Q: What does vdW-DF2 give for EtNH2 adsorbed on bare Mo(110) (0.89 intact molecules per nm²)?
A: The shortest bond from adsorbate N to surface Mo is 2.39 Å.

Q: What does vdW-DF2 give for NMe3 adsorbed on bare β-Mo2N(001) (0.69 intact molecules per nm²) (remark: the surface is metastable, as it has a lower form)?
A: The shortest bond from adsorbate N to surface Mo is 2.50 Å.